First-principles data

- monoclinic HfO2 (space group P2_1/c, monoclinic), F–Nb complex (F_i–Nb_Hf), charge +1, spin 1/2, about C1 symmetry, nucleus: Hf with 7 O at 2.05 to 2.26 Å, 3.01 Å from the atom with the most spin: PBEsol on HSE06 geometries (remark: the isotropic part lacks core polarization) ¹⁷⁷Hf Fermi contact hyperfine interaction -3.71 MHz, axial part (A∥ − A_iso)/2 of the ¹⁷⁷Hf hyperfine tensor -0.15 MHz
- RuO2 (space group P4_2/mnm, tetragonal), bound Ar–vacancy pair, with the vacancy on the O site,, Ar next to 3 Ru and 9 O: r²SCAN+rVV10 on rescaled r²SCAN geometries (remark: not checked against measurements; run without spin, though r2SCAN would give the crystal moments; the small cell strains the interstitial, raising its energy) vacancy trapping energy of interstitial argon neglecting zero-point energy (positive when trapping is favorable) 5.74 eV, Ar–vacancy binding energy (relative to interstitial Ar, positive for attraction, with r2SCAN ZPE correction) 5.75 eV
- Al2O3(1-102) (α phase, clean surface), ordered monolayer of the thiol C12H26S (R-SH → RS* + H*, R = dodecyl, H* on a surface anion), 4.11 molecules per nm², 1 per cell: r²SCAN+rVV10 on rev-vdW-DF2 geometries (remark: this kind of calculation missed its lab check; such changes were mostly too negative) WF shift vs. uncoated substrate (flat-band vacuum-level step) 0.32 eV
- gaseous Mo(N(CH3)2)3(CH3): r²SCAN-D4//ωB97X-D3(BJ) (remark: a ground state's spin is unsure) ΔE_ST (triplet minus singlet) -7.7 kJ mol⁻¹
- monolayer of NbOCl2 isostructural with NbOI2, at -2% strain along the metal-oxygen chain axis with the other axis held, relaxed from a polar start: PBEsol (remark: not checked against measurements; it has no polar well) lattice constant along the M–O chain axis 3.791 Å, cell length along the halogen-bridged axis 6.650 Å, out-of-plane distance Δz between the two surface atomic planes 3.87 Å, metal-metal distance alternation across the halogen bridges, long minus short 0.804 Å, 2D stress along the metal-oxygen chain axis, positive if tensile -2.60 N/m, 2D stress along the halogen-bridged axis, positive if tensile -0.07 N/m
- pristine (001) facet of monoclinic-phase ZrO2, etch step *ZrBr2 + HBr(g) → *ZrBr2-Br + H (on 1 O), where Br is shared with Zr (HBr splitting its H-Br bond; once the site has reacted with 2 HBr), 1.07 nm² cell: r²SCAN+rVV10 (remark: the surface is metastable, as it has a lower form) ZPE correction to the reactant adsorption energy 0.03 eV
- gas-phase ligand exchange via proton transfer Rh(CH2CHCH2)(CO)2 + CH3C(O)OH → Rh(CH3C(O)O)(CO)2 + CH3CHCH2: ωB97M-V//ωB97X-D3(BJ) (remark: this method missed its lab check on activation energies; part of the path wasn't followed, so the barrier may be higher) activation enthalpy ΔH‡ at 298 K for the singlet pathway from isolated reactants 67.6 kJ mol⁻¹
- reactant complex of the gas-phase protolysis Ir(Me-amd)(CO)2 + HCOOH → Ir(HCOO)(CO)2 + HMe-amd, singlet; HMe-amd: N,N'-dimethylacetamidine, Me-amd: N,N'-dimethylacetamidinate: PBE0-D3(BJ)//ωB97X-D3(BJ) (remark: not checked against measurements) ΔH(298 K) relative to separated reactants -42.3 kJ mol⁻¹
- the reaction CH3CH2I* → C2H5* + I* on Mo(110) precovered with 10.7 F per nm², 1.12 nm² cell: optB88-vdW//rev-vdW-DF2 (remark: the same calculation in rev-vdW-DF2 missed its lab check on clean surfaces' barriers; the layer has a lower arrangement that the search missed; the layer rearranges into a higher form than its reference, and a lower one may exist; further bonds break past the saddle) activation energy from the adsorbed reactant 0.25 eV, coverage-induced shift of the transition-state energy from its clean-surface value, both relative to the gas phase 0.33 eV
- SiO2/Si3N4 interface, Si atom (bonded to 3 O at 1.63 to 1.67 Å and 1 Si at 2.48 Å; 1.3 Å from the defect's centre; 5.3 Å into the amorphous SiO2 from the other interface) at an O vacancy (charge 0; 5.1 Å into the amorphous SiO2 from the interface) in a stack: r²SCAN ΔSCF on HSE06 geometries (remark: atoms' shifts narrowly missed their lab check; one small model of the interface; the frozen core made Si's shifts 12% too large in test molecules) change in the same atom's Si 2p binding energy on introducing the defect -0.63 eV
- amorphous mixed oxide of indium, gallium and zinc in the atomic proportions 1:2:1, O atom (bonded to 1 In and 2 Ga at 1.83 to 2.14 Å) (the lower in coupling of 2 such), defect-free, quenched sample 6: r2SCAN (remark: such values missed their lab check; a learned potential made the glass; the sign means little, as η is near 1) C_Q (e²qQ/h) of ¹⁷O -4.65 MHz, EFG asymmetry parameter η 0.90
- amorphous In-Ga-O with In:Ga = 1:5, In atom (bonded to 6 O; 3.80 Å from the defect) at an O vacancy (charge 0; the missing O was bonded to 3 Ga; nearest metals Ga at 1.5 Å, Ga at 2.0 Å, Ga at 2.1 Å, In at 3.5 Å and Ga at 3.7 Å): HSE06 on r²SCAN geometries (remark: such values missed their lab check, which had only other elements; a learned potential made the glass) quadrupole coupling constant C_Q of ¹¹⁵In 265 MHz
- a-SiO2 (4.1 OH/nm²), etch step (*O)3SiF + CF4(g) → (*O)2SiF2 + *OCF3 (CF4 breaking the Si-O back bond), at the Si that starts bonded to F at 1.58, O at 1.60, O at 1.61 and O at 1.63 Å, whose 1.63 Å bond breaks, 1.45 nm² cell: RPBE//r²SCAN+rVV10 (remark: r2SCAN+rVV10 missed its lab check on barriers; one patch of a glass that a learned potential made; one site of one small amorphous model; the reference surface relaxed to a lower form; the surface is metastable, as it has a lower form) activation energy E_a with respect to the adsorbed reactant state 3.27 eV, saddle-point energy relative to the separated-reactant asymptote 3.53 eV, energy barrier for the reverse reaction 4.42 eV, E_a,overall (largest value of later-state energy minus earlier-state energy) 3.53 eV
- RhAl (space group Pm-3m, cubic), randomly distributed substitutional Si on Al sites, 11.8 per 100 lattice sites, or 24% of the Al sites: LDA on PBEsol geometries (remark: a cell changed shape, which a film might not allow) density of states at the Fermi level 0.46 states/(eV atom)
- HfZrO4 (space group Pc), Mg on Hf's site next to Ta on Hf's site, polar orthorhombic phase, Hf and Zr in alternate (001) planes, charge -1: r2SCAN O Bader charge (mean of 2 atoms, 3.0 Å from defect centre) -1.35 e, O Bader charge (one atom, 3.2 Å from the defect center) -1.30 e, Zr Bader charge (one atom, 3.3 Å from the defect center) 2.65 e, O Bader charge (one atom, 3.7 Å from the defect center) -1.31 e, O Bader charge (one atom, 3.8 Å from the defect center) -1.36 e, O Bader charge (mean of 2 atoms, 3.9 Å from defect centre) -1.33 e
- an extra K atom in amorphous SnO2, Fermi level at mid-gap: HSE06 on r²SCAN geometries (remark: not checked against measurements; a learned potential made the glass) energetically favoured charge state 1 e
- W2C (space group P-31m, trigonal), diffusion of interstitial Zn: PBEsol on r²SCAN geometries (remark: not checked against measurements) migration energy in the (001) plane 1.68 eV, E_m (3D) 3.05 eV, highest saddle-point energy along the Zn diffusion path relative to bulk Zn 5.81 eV
- O interstitial near the interface between Al2O3 and As-terminated In0.5Ga0.5As(001), 0.0 Å into the amorphous Al2O3 from interface 1, the upper As-terminated (001) face of In0.5Ga0.5As against Al2O3, bonded to 2 Al + 1 Ga at charge 0, bonded to 2 Al at charge -2, Fermi level at the VBM of In0.5Ga0.5As, against O2 molecules: HSE06 (remark: one site in one model; the defect moves or rebonds away from this site; not checked against measurements) E^f (q = 0) -3.90 eV, E^f (q = -2) -1.92 eV
- amorphous Ga-Zn-O with Ga:Zn = 5:1, O atom (bonded to 3 Ga; 3.39 Å from the defect) at an O vacancy holding one H (charge -1; as H on metal; the missing O was bonded to 3 Ga; nearest metals Ga at 1.8 Å, Ga at 1.8 Å, Ga at 2.5 Å, Ga at 3.4 Å and Ga at 3.7 Å): r2SCAN (remark: such values missed their lab check; a learned potential made the glass; metals trap two of the electrons) C_Q (e²qQ/h) of ¹⁷O 4.64 MHz, EFG asymmetry parameter η 0.73
- La,Nb co-doped antipolar orthorhombic Pbca HfO2 with 6.25% La and 6.25% Nb on the cation sites, clamped to the polar phase's (001) plane at -2% biaxial strain, in its own lowest orientation, one quasi-random Hf28La2Nb2O64 cell: PBEsol (remark: not checked against measurements) shortest pseudocubic lattice parameter 4.955 Å, intermediate edge length of the pseudocubic cell 5.147 Å, maximum pseudocubic lattice parameter 5.244 Å
- wurtzite GaN (space group P63mc), S on N's site next to a vacancy of Ga, charge -1, C1 but nearly Cs symmetry: r2SCAN average distance between the defect S atom and 3 neighboring Ga atoms 2.255 Å, net integrated spin magnetization 1 μB
- α-Ga2O3 (R-3c) with 1.04 % of the O atoms substituted by F, i.e. 6.5×10²⁰ F per cm³, periodic array of neutral dopants, at the undoped r2SCAN lattice, no spin-orbit coupling: LAK on r²SCAN geometries (remark: not checked against measurements) doped-to-undoped band velocity ratio at the Fermi surface, corrected for supercell band folding 1, Bloch spectral weight of the unfolded band at the Fermi level E_F 99 %, site-projected band weight on F (Fermi surface) 0.4 %, band weight on replaced host atom (undoped, at FS) 0.5 %
- Ga2O3 in the amorphous phase, Ga atom (bonded to 5 O; to 4 O without the defect; 2.80 Å from the defect) at interstitial H (charge -1; as a hydroxyl; nearest metals Ga at 2.3 Å, Ga at 2.5 Å, Ga at 2.7 Å, Ga at 2.8 Å and Ga at 3.0 Å): r2SCAN (remark: such values missed their lab check; a learned potential made the glass; metals trap two of the electrons; includes a lasting rearrangement of the glass) ⁷¹Ga QCC (C_Q) -21.6 MHz, EFG asymmetry parameter η 0.31
- HfAl (space group Cmcm, orthorhombic), single additional Hf atom, having taken the site of one Al, which it pushed off: r²SCAN + dilute-defect thermodynamics (remark: not checked against measurements; may depend on the cell's size) E_f,eff (low T, stoichiometric composition) 4.15 eV